Benchmark for CeTe2 (P4/nmm)

Lattice constant a
- calculated, PBEsol: 4.443 Å
- measured: 4.52 Å (Cu2Sb type)

Lattice constant c
- calculated, PBEsol: 8.871 Å
- measured: 9.12 Å (Cu2Sb type)